First-principles data

crystal  symmetry  case  method  E_vac − EF [eV]
MgPt2Si2  P21/m, #11  (10-1) facet  r2SCAN meta-GGA  4.23
Fe3CoGa  R-3m, #166  (10-10) facet  r2SCAN meta-GGA  4.16
CaNi2Ge2  I4/mmm, #139  (103) facet, non-spin-polarized  GGA-PBEsol  4.03
ZrTi2  P6/mmm, #191  (11-21) facet  r2SCAN meta-GGA  3.39
Sc2Ti3Si4  Pnma, #62  (120) facet  r2SCAN meta-GGA  3.96
ThNi5  P6/mmm  (20-21) surface  r2SCAN meta-GGA  3.87
Ta2NbRe  Fm-3m, #225  (210) facet  r2SCAN meta-GGA  4.07
Ru3PdGa4  Pmmm, #47  (111) facet  r2SCAN meta-GGA  4.64
D03 Fe3Ga  -  (100) facet  r2SCAN meta-GGA  4.19
Mn2CoB2  Cmmm, #65  (131) facet  r2SCAN meta-GGA  4.22
Cs2MoI6  Fm-3m, #225  (110) facet  r2SCAN+rVV10  5.73
Hf2CoIn  C2/m, #12  (001) facet, non-spin-polarized  r2SCAN meta-GGA  4.35
Zr5Sn3B  P63/mcm, #193  (21-30) facet  r2SCAN+rVV10  4.39
Ca5Al2Bi6  Pbam, #55  (120) facet  r2SCAN meta-GGA  3.74
Mn3Pt  P63/mmc, #194  (30-31) facet  r2SCAN meta-GGA  4.31
Nb4V2Si5  Ibam, #72  (001) facet  r2SCAN meta-GGA  3.85
Sc5O6  C2/m, #12  (131) facet  r2SCAN meta-GGA  2.23
Zr3V3C  Fd-3m, #227  (100) facet  r2SCAN meta-GGA  3.61
SrPt2B  P6222, #180  (10-12) facet  r2SCAN meta-GGA  3.40
Y3Cu2  P4/mbm, #127  (100) facet  r2SCAN meta-GGA  3.37
MgPd4Au4  I4/mmm, #139  (211) facet  r2SCAN meta-GGA  4.74
ZrMn2  P63/mmc, #194  (10-12) facet  r2SCAN meta-GGA  3.66
Zr5CuSn3  P63/mcm  (10-12) surface  r2SCAN meta-GGA  4.01
Hf2NiAl3  R-3m, #166  (02-21) facet  r2SCAN meta-GGA  4.06
Mn2FeAl3  P4/mmm, #123  (102) facet  r2SCAN meta-GGA  4.41
GdZnGa  P63/mmc  (10-13) surface  r2SCAN meta-GGA  3.43
FeCuZn  P4/nmm, #129  (102) facet  r2SCAN meta-GGA  4.32
MnTi3Se6  R-3  (2-1-16) surface  r2SCAN meta-GGA  4.75
Mg3In  P63/mmc, #194  (10-10) facet  DFT-LDA  4.03
Fe2MoAl  Fm-3m, #225  (311) facet  r2SCAN meta-GGA  4.06
C15 LaOs2  -  (100) facet  r2SCAN meta-GGA  3.19
Cr2Th3N6  I4/mmm, #139  (101) facet  r2SCAN meta-GGA  3.41